Simulation summary

r2SCAN on HSE06 geometries run on bixbyite In2O3 (Ia-3, no. 206), N_i, charge +1, spin 1, about C1 symmetry, nucleus: In with 5 O at 2.08 to 2.20 Å and 1 N at 2.25 Å, 2.25 Å from the atom with the most spin (remark: the isotropic part lacks core polarization) finished: ¹¹⁵In isotropic hyperfine constant = 18.4 MHz, b(¹¹⁵In) (A∥ = a + 2b) = 10.0 MHz